optB86b-vdW predicts that hexagonal Al3GeLa2 (#187) (remark: doubtful: it includes the strain energy of another functional's geometry) has a formation enthalpy of -0.61 eV atom⁻¹.

GAM gives SnGe (R-3m) (+2% biaxial strain in the (0001) plane) a volume per atom of 33.4 A^3/atom.

r2SCAN+SOC gives tetragonal AgAu2Zn (#123) (P = 16 GPa) a density of states within about 0.2 eV of the Fermi energy of 0.249 states/eV per atom and an average v_F of 11.98 10⁵ m/s.

LDA predicts that rhombohedral ClLi4N (#166) (biaxial ε_∥ = +0.5%, (0001) plane) (remark: doubtful) has a hole effective mass m_h* harmonically averaged over directions of 0.960 mₑ.